Calculated properties

According to rev-vdW-DF2, RuCl(CO)(ads) on Ru(0001) has a net Bader charge of the adsorbate of -0.54 e, a change in work function due to adsorption of one adsorbate per 1.02 nm² of 0.16 eV and a harmonic ν$_{max}$ of the adsorbate of 1769 cm-1.